First-principles data

We ran one-shot HSE06 on r²SCAN+rVV10 orbitals and geometries on a freestanding (101)-oriented tetragonal HfO2 (P42/nmc) thin film with a thickness of 5 cation layers (planes indexed using lattice constants 3.6, 3.6, 5.2 Å, surface oxygen replaced by NH, 2 on each face of the 45 Å² cell) (remark: not checked against measurements; it may have no barrier to the lower form; only metastable) and found that its surface formation energy (mean of both faces, relative to the crystal and free NH3 and H2O at 0 K) is 1.8 J m⁻², its relative energy (references: monoclinic P21/c bulk, free NH3 and free H2O, 0 K) is 671.2 meV per cation and its reaction energy ΔE per replacement of O with NH on the pristine film, consuming NH3 and releasing H2O (negative if favourable) is 0.901 eV. We ran PBEsol on r²SCAN+rVV10 geometries on a free-standing (011) film of 8 cation layers cut from monoclinic (P21/c) ZrO2 (with 1 × (3 O replaced by 2 N) on each face per 38 Å² cell) (remark: not checked against measurements) and found that its surface formation energy (mean of both faces, relative to the crystal and free NH3 and H2O at 0 K) is 3.4 J m⁻², its relative energy (references: monoclinic P21/c bulk, free NH3 and free H2O, 0 K) is 1008.5 meV per cation, its reaction energy per 3 O replaced by 2 N in the bare film, consuming NH3 and releasing H2O (negative if favorable) is 4.540 eV and its absolute electrostatic potential energy difference between the vacuum regions on either side of the slab is 0.00 eV. We ran PBEsol on r²SCAN+rVV10 geometries on a vacuum-separated Hf0.5Zr0.5O2 (001) slab containing 6 cation layers and constructed from the monoclinic structure (space group P21/c) (alternating planes of hafnium and zirconium, uptake of 3 H2O per 27 Å² cell on each face) (remark: the same calculation in r2SCAN+rVV10 missed its lab check) and found that its surface formation energy (mean of both faces, relative to the crystal and free H2O at 0 K) is -0.5 J m⁻² and its average adsorption energy E_ads per H2O molecule, referenced to the clean slab (negative if favourable) is -1.183 eV. When a (5 5 3)-oriented surface of TiN (Fm-3m) (off-axis (111) (N termination), non-reconstructed, step termination of second-lowest PBEsol energy at midpoint μ, min. coordination 2 at N, nitrogen surplus of 0.33 atoms/period after accounting for bulk and terraces) is calculated with LDA on rescaled PBEsol geometries (remark: not checked against measurements; may include a rearrangement that the flat terrace's cell can't make), the surface formation energy (chemical potentials midway between the pure elements' limits) is 5.2 J m⁻².